Simulation summary

Compound; Symmetry; Case; Functional; Remark; Result
Sc2Ti2O7; C2/m, monoclinic; -; r2SCAN meta-GGA; -; largest eigenvalue of κ_lat (r2SCAN, phonon BTE, T = 300 K) 7.76 W/m·K
NdSc(PO4)2; I-4m2; -; r2SCAN meta-GGA; -; largest eigenvalue of κ_lat (r2SCAN, phonon BTE, T = 300 K) 4.13 W/m·K
AgAl3As2Te2; P-4m2, tetragonal; -; r2SCAN meta-GGA; -; largest eigenvalue of κ_lat (r2SCAN, phonon BTE, T = 300 K) 3.78 W/m·K
ilmenite-type calcium stannate; -; -; r²SCAN+rVV10; -; largest eigenvalue of κ_lat (r2SCAN, phonon BTE, T = 300 K) 14.61 W/m·K
Cs3Cu3P2; R-3m, rhombohedral; -; r2SCAN meta-GGA; -; largest eigenvalue of κ_lat (r2SCAN, phonon BTE, T = 300 K) 0.69 W/m·K
W2TeS3; P3m1; -; r²SCAN+rVV10; -; largest eigenvalue of κ_lat (r2SCAN, phonon BTE, T = 300 K) 90.35 W/m·K
CuRh(SO4)2; C2/m; -; r2SCAN meta-GGA; -; largest eigenvalue of κ_lat (r2SCAN, phonon BTE, T = 300 K) 2.59 W/m·K
HgZn2Te3; Cc, monoclinic; -; r2SCAN meta-GGA; -; largest eigenvalue of κ_lat (r2SCAN, phonon BTE, T = 300 K) 1.90 W/m·K
ScInTe3; R3m, rhombohedral; temperature: 300; r²SCAN+rVV10; -; "largest eigenvalue of κ_lat (r2SCAN, phonon BTE, T = 300 K) 5.71 W/m·K; direction-averaged phonon thermal conductivity of the isotopically pure crystal at 300 K from the Boltzmann transport equation with r2SCAN 4.33 W/m·K; four-phonon contribution to the total scattering rate of heat-carrying phonons at 300 K (BTE, r2SCAN) 11.2 %; Λ50 at 300 K (phonon BTE, r2SCAN) 39.9 nm; κL along a at 300 K (BTE, r2SCAN) 5.71 W/m·K; κ_lat,b (300 K, BTE, r2SCAN) 5.71 W/m·K"
Cu2ZnSiTe2Se2; C2; -; r2SCAN meta-GGA; -; largest eigenvalue of κ_lat (r2SCAN, phonon BTE, T = 300 K) 6.08 W/m·K
CaGa2P2; P63/mmc, hexagonal; -; r²SCAN+rVV10; -; largest eigenvalue of κ_lat (r2SCAN, phonon BTE, T = 300 K) 11.49 W/m·K
dolomite-type MgSn(BO3)2; -; -; r2SCAN meta-GGA; -; largest eigenvalue of κ_lat (r2SCAN, phonon BTE, T = 300 K) 17.69 W/m·K
MgSiTeO6; P-31c, trigonal; -; r2SCAN meta-GGA; -; "largest eigenvalue of κ_lat (r2SCAN, phonon BTE, T = 300 K) 20.04 W/m·K; κL(isotopically pure)/κL(natural) − 1 (r2SCAN, 300 K) 2.69 %"
Cu4MnSe4; P-43m, cubic; temperature: 300; r2SCAN meta-GGA; "without scattering by electrons or spins; metallic, and in good metals electrons carry most of the heat; the lattice part leaves out scattering by electrons, so may be too high"; "largest eigenvalue of κ_lat (r2SCAN, phonon BTE, T = 300 K) 3.90 W/m·K; direction-averaged phonon thermal conductivity of the isotopically pure crystal at 300 K from the Boltzmann transport equation with r2SCAN 3.93 W/m·K; κL along a at 300 K (BTE, r2SCAN) 3.90 W/m·K; κ_lat,b (300 K, BTE, r2SCAN) 3.90 W/m·K; r2SCAN BTE lattice thermal conductivity along c at 300 K 3.90 W/m·K"
CsNaTiO3; Cmcm, orthorhombic; -; r²SCAN+rVV10; -; largest eigenvalue of κ_lat (r2SCAN, phonon BTE, T = 300 K) 8.33 W/m·K
LuTiSbO6; P312, trigonal; -; r2SCAN meta-GGA; -; largest eigenvalue of κ_lat (r2SCAN, phonon BTE, T = 300 K) 9.09 W/m·K